Simulation summary

Task: estimate the BEEF-vdW result for tetragonal InOScYb₂ (P4/mmm).
Answer: heat of formation -1.51 eV/atom

Q: What does MACE-MPA-0 (machine-learned potential) give for V5RhAl2 (P-4m2)?
A: The heat of formation is -0.30 eV/atom.

Task: estimate the PET-MAD-S 1.6 (machine-learned potential) result for tetragonal InPt₂SrTi (I4̄m2).
Answer: heat of formation -0.83 eV/atom

Q: What does WC give for triclinic GeMgS₃SeZn (P1)?
A: The heat of formation is -0.80 eV/atom.

Task: estimate the hybrid DFT (HSE06) result for B2Al2NAs2P (P1).
Answer: heat of formation -0.34 eV/atom

Q: What does vdW-DF3-opt1 give for tetragonal AuCaSnZn₂ (I4mm) (remark: doubtful: it includes the strain energy of another functional's geometry)?
A: The heat of formation is -0.43 eV/atom.

Q: What does OFR2 give for tetragonal PPt₃Sr (P4mm)?
A: The heat of formation is -0.85 eV/atom.

Task: estimate the vdW-DF3-opt1 result for Ba2Cd3AuGe4 (C222).
Answer: heat of formation -0.45 eV/atom